Computed values

According to DFT-PBEsol, SnSi5C3Ge3 (Pmm2) has a DOS near EF (about ±0.4 eV) of 0.137 states/eV per atom.
At the MACE-MPA-0 (machine-learned potential) level, Ag10AlCd (C2/m) shows a volume of 18.0 Å3/atom.
According to hybrid DFT (HSE06), the neutral S vacancy (site 5 of 6) in Hg2S6TeZn5 (R3m) (42-atom cell) has a theoretical max. energy gap near EF of 0.606 eV and a theoretical energy separation between the highest filled and lowest empty states of 0.606 eV.
At the hybrid DFT (HSE06) level, a Zr substitutional on Bi in BiO2Y2 (I4/mmm) (1 in 5) shows a substitutional energy of 2.41 eV.
According to r²SCAN+rVV10, the (001) facet of In2ScZn (Cmcm) (9.9 Å film) has a DOS near EF (about ±0.2 eV) of 0.691 states/eV per atom.
At the rev-vdW-DF2 level, Ac4BrGe4I3Mg4 (Pm) shows a direction-averaged hole mass mh (harmonic mean) of 0.558 m_e and a mixing energy relative to MgAcGeBr and MgAcGeI in the R-3m structure of 1.783 meV per atom.
According to DFT (r2SCAN), a Nb substitutional on Hf in ordered Hf0.5Zr1.5N (Cmmm) (1 in 4) has a unit-cell parameter a of 7.551 Å, a lattice parameter b of 7.662 Å, a c-axis lattice parameter of 6.561 Å, a ⟨d⟩ from the doped site to its 3 NNs of 2.217 Å and a relative variation of the volume per atom of -0.813 %.
At the optB88-vdW level, the (001) facet of Ag8AuPt2 (C2/m) (6.1 Å film) shows a DOS near EF (about ±0.2 eV) of 0.317 states/eV per atom.
According to MS2, beta′-NbRu has a DOS near EF (about ±0.4 eV) of 1.113 states/eV per atom.
At the DFT-PBEsol level, Cd5HgSbSe5 (R3) (far pair) shows a pair interaction energy (negative = attractive) of -0.031 eV.
At the DFT-PBEsol level, the (001) facet of Pt8Sn (I4/mmm) (4.0 Å film) shows a theoretical band-gap energy of 0.00 eV.
At the r²SCAN+D3(BJ) level, a neutral Ga-on-Se antisite defect (site 1 of 3) in Ga3InSSe3 (R3m) (32-atom cell) (remark: doubtful: the moment doesn't fit the electron count, so bands are partly filled on this k-mesh) shows a theoretical energy separation between the highest filled and lowest empty states of 0.000 eV.
At the hybrid DFT (HSE06) level, CoHf2Zr (Cmc2_1) shows a theoretical band-gap energy of 0.00 eV.
According to hybrid DFT (HSE06), the (001) surface of BaMgS2 (Pnma) (6.9 Å film) has a theoretical band-gap energy of 3.17 eV.
According to r²SCAN0, Cd2PSb3Sn2 (C2) (remark: doubtful) has a theoretical max. energy gap near EF of 1.028 eV and a theoretical energy separation between the highest filled and lowest empty states of 1.028 eV.
According to DFT-PBEsol, the (010) facet of NbO5V (P2_1/m) (9.2 Å film) has a surface energy of 0.71 J/m².
According to DFT (r2SCAN), the (001) surface of TaRh2 (Cmcm) (9.7 Å film) has a theoretical band-gap energy of 0.00 eV.
At the hybrid DFT (HSE06) level, a Ti substitutional on Zr (site 4 of 4) in Te6Zr5 (P-3m1) (1 in 15) shows a substitutional energy of 0.62 eV.
At the revTPSS level, In2LiPt (Fm-3m) shows a DOS near EF (about ±0.4 eV) of 0.232 states/eV per atom.
According to r²SCAN+SOC, a P substitutional on O (next to 4 La) in pyrochlore Ir2La2O7 (1 in 28) has a DOS near EF (about ±0.4 eV) of 0.332 states/eV per atom.
At the SevenNet-0 (machine-learned potential) level, the (11-20) facet of AgCo3Ir2 (P3m1) (4.0 Å film) shows a surface energy of 2.03 J/m².
At the HSEsol level, Ga3HfZn3 (R-3m) shows a volume of 17.6 Å3/atom.
According to HSE12, the (100) facet of Mg3MnO4 (I4/mmm) (8.5 Å film) (remark: not the ground state) has a largest local magnetic moment (spin contribution) of 4.398 Bohr magnetons.
According to DFT-PBEsol, the (100) surface of VAu (P21/m) (10.9 Å film) has a mean nearest-neighbour distance of 2.543 Å, a z_max − z_min of the slab's atomic positions of 10.24 Å and a minimum distance between any two atoms of 2.336 Å.
According to PET-MAD-S 1.6+D3(BJ) (machine-learned potential), Al3B5N5P3 (Cm) has a formation energy per atom of -0.66 eV atom⁻¹.
According to hybrid DFT (HSE06), the (110) facet of Bi2Ni (Pa-3) (9.2 Å film) has an electron work function of 4.09 eV.
At the DFT (r2SCAN) level, a Mo substitutional on Ta in Nb2TaW5 (I4/mmm) (1 in 4) shows a substitutional energy of 0.07 eV.
According to r²SCAN+D3(BJ), a 2D sheet of Mo2Se3Te3W (Cm) (1 layer) (remark: doubtful) has an electron affinity χ of 3.64 eV.
At the r²SCAN+SOC level, the neutral Ti vacancy (next to 3 As, 3 Ga and 2 Ti) in As3Ga3Ti10 (P-62m) (48-atom cell, from the pure elements) (remark: doubtful: it includes the strain energy of another functional's geometry) shows a formation energy E_f of 2.21 eV.
At the DFT (r2SCAN) level, a neutral S vacancy (site 4 of 4) in TiSnS4 (P-3m1) (36-atom cell, from the pure elements) (remark: doubtful: it includes the strain energy of another functional's geometry) shows a formation energy E_f of 1.70 eV.
According to DFT (r2SCAN), the neutral Zn vacancy (site 1 of 4) in Pd4YZn8 (C2/m) (26-atom cell, from the pure elements) has a formation energy E_f of 0.89 eV.
At the DFT (r2SCAN) level, the (100) facet of MgPbSe2 (C2/m) (16.2 Å film) shows an ionization potential of 4.50 eV.